* ZrSn2S3Se3 (space group P3m1), +1% equibiaxial strain in (0001), other strain components zero: PET-OMat-S+D3(BJ) (machine-learned potential) energy relative to the unstrained structure 2.095 meV per atom, avg. in-plane stress (+ = tension) 1.360 GPa